First-principles data

SiBr3I on Si-terminated Mo5Si3(110)
functional: detailed balance with unit sticking on r²SCAN+rVV10//rev-vdW-DF2
remark: the same calculation in rev-vdW-DF2 missed its lab check on binding energies
log10 k_des (s⁻¹) at 200 °C: 9.6
log10 k_des (s⁻¹) at 300 °C: 10.8
log10 k_des (s⁻¹) at 400 °C: 11.6

CdTe (cadmium telluride) [F-43m, cubic], stretched along [221], otherwise unconstrained
functional: r2SCAN
remark: not checked against measurements
engineering strain corresponding to the ideal tensile strength: 20 %